First-principles data

the study of adsorption in HSE06+D4 (starting from r2SCAN's structures) predicts that the (100) surface of LiCuAl2Te4 [I-4] has a HSE06+D4 adsorption energy of hydrogen of 0.30 eV. r2SCAN predicts that a (100) slab of hafnium osmium antimonide (Hf5OsSb2) [I4/mcm] has a surface formation energy of 1.26 J m⁻². r2SCANh predicts that magnesium chromium sulfide (Mg15CrS16) [I4/mmm] has an average volume per atom of 17.6 Å^3/atom. r2SCAN predicts that Ba3Ti3O8 [P4/mmm] has a ΔE_f of -3.25 eV per atom.